DFT results

amorphous InGaZnO$_{4}$ quenched at 3 K/ps, O atom (bonded to 2 In and 1 Zn; 2.96 Å from the defect) at an O vacancy (charge +2; the missing O was bonded to 1 In and 2 Ga; nearest metals Ga at 2.4 Å, Zn at 2.7 Å, Ga at 2.7 Å, In at 2.8 Å and Zn at 2.8 Å); HSE06 on r²SCAN geometries (remark: such values missed their lab check; a learned potential made the glass); ¹⁷O quadrupolar coupling constant C_Q: 6.19 MHz
amorphous Ga-Zn oxide (Ga:Zn = 5:1), O atom (bonded to 2 Ga and 1 Zn at 1.86 to 2.04 Å) (the higher in coupling of 2 such), defect-free, quenched sample 2; LAK on r²SCAN geometries (remark: such values missed their lab check; a learned potential made the glass); ¹⁷O quadrupolar coupling constant C_Q: 5.20 MHz
non-crystalline In–Ga–Zn oxide with [In]:[Ga]:[Zn] = 1:2:1, O atom (bonded to 2 In, 1 Ga and 1 Zn at 1.95 to 2.28 Å), pristine, quenched model 4; LAK on r²SCAN geometries (remark: such values missed their lab check; a learned potential made the glass); ¹⁷O quadrupolar coupling constant C_Q: 2.30 MHz
non-crystalline In–Ga–Zn oxide with [In]:[Ga]:[Zn] = 1:3:2, O atom (bonded to 1 Ga and 3 Zn; 3.02 Å from the defect) at an O vacancy (charge +2; the missing O was bonded to 1 In, 1 Ga and 2 Zn; nearest metals In at 2.4 Å, Zn at 2.5 Å, Zn at 2.8 Å, Ga at 3.0 Å and Ga at 3.3 Å); HSE06 on r²SCAN geometries (remark: such values missed their lab check; a learned potential made the glass); ¹⁷O quadrupolar coupling constant C_Q: 2.29 MHz
amorphous oxide of In and Zn in the atomic ratio 1:5, O atom (bonded to 2 In and 2 Zn; 2.88 Å from the defect) at an O vacancy holding one H (charge -1; as H on metal; the missing O was bonded to 3 In; nearest metals In at 2.1 Å, In at 2.1 Å, In at 2.3 Å, In at 3.5 Å and Zn at 3.5 Å); r²SCAN (remark: such values missed their lab check; a learned potential made the glass; it may ionize in a larger cell; metals trap two of the electrons, and in HSE06 such forms are almost never as stable as charge +1); ¹⁷O quadrupolar coupling constant C_Q: -2.81 MHz; asymmetry parameter of the nuclear quadrupole interaction: 0.04
amorphous oxide of In and Zn in the atomic ratio 1:2, O atom (bonded to 1 In and 3 Zn at 1.93 to 2.22 Å), pristine, quenched model 1; r²SCAN with semicore states (remark: such values missed their lab check; a learned potential made the glass); ¹⁷O quadrupolar coupling constant C_Q: 1.99 MHz
amorphous oxide of Ga and Zn in the atomic ratio 2:1, O atom (bonded to 1 Ga and 2 Zn at 1.90 to 1.95 Å), pristine, quenched model 2; r²SCAN with semicore states (remark: such values missed their lab check; a learned potential made the glass); ¹⁷O quadrupolar coupling constant C_Q: 4.08 MHz
non-crystalline In–Ga–Zn oxide with [In]:[Ga]:[Zn] = 1:1:4, O atom (bonded to 4 Zn; 2.82 Å from the defect) at an O vacancy holding one H (charge -1; as H on metal; the missing O was bonded to 4 Zn; nearest metals Zn at 1.1 Å, Zn at 1.6 Å, Zn at 2.2 Å, Zn at 3.2 Å and Zn at 3.3 Å); LAK on r²SCAN geometries (remark: such values missed their lab check; a learned potential made the glass; metals trap two of the electrons, and in HSE06 such forms are almost never as stable as charge +1; includes a lasting rearrangement of the glass; the sign means little, as η is near 1); ¹⁷O quadrupolar coupling constant C_Q: 0.81 MHz
non-crystalline In–Ga–Zn oxide with [In]:[Ga]:[Zn] = 1:1:2, O atom (bonded to 2 In and 2 Zn; 2.57 Å from the defect) at an O vacancy (charge 0; the missing O was bonded to 1 In and 3 Zn; nearest metals In at 1.6 Å, Zn at 1.8 Å, Zn at 2.3 Å, Zn at 2.4 Å and Ga at 3.6 Å); r²SCAN (remark: such values missed their lab check; a learned potential made the glass); ¹⁷O quadrupolar coupling constant C_Q: 2.80 MHz; asymmetry parameter of the nuclear quadrupole interaction: 0.32
amorphous oxide of Ga and Zn in the atomic ratio 1:2, O atom (bonded to 2 Ga and 2 Zn at 1.89 to 2.25 Å), pristine, quenched model 2; HSE06 on r²SCAN geometries (remark: such values missed their lab check; a learned potential made the glass; the sign means little, as η is near 1); ¹⁷O quadrupolar coupling constant C_Q: -3.46 MHz
amorphous Ga2O3, O atom (bonded to 3 Ga; 2.89 Å from the defect) at an O vacancy (charge 0; the missing O was bonded to 3 Ga; nearest metals Ga at 1.4 Å, Ga at 1.6 Å, Ga at 2.1 Å, Ga at 3.0 Å and Ga at 3.4 Å); LAK on r²SCAN geometries (remark: such values missed their lab check; a learned potential made the glass); ¹⁷O quadrupolar coupling constant C_Q: 4.48 MHz
non-crystalline In–Ga–Zn oxide with [In]:[Ga]:[Zn] = 5:1:3, O atom (bonded to 3 In and 1 Zn; 2.46 Å from the defect) at interstitial H (charge -1; as H on metal; nearest metals In at 1.9 Å, In at 2.1 Å, Ga at 2.2 Å, Zn at 3.0 Å and Zn at 3.1 Å); HSE06 on r²SCAN geometries (remark: such values missed their lab check; a learned potential made the glass; usually not the lowest form at this charge); ¹⁷O quadrupolar coupling constant C_Q: 3.31 MHz